{"formula": "MgPt3(SO4)6", "sg": "R3, No. 146", "xc": "HSE06", "theoretical band gap [eV]": 2.15}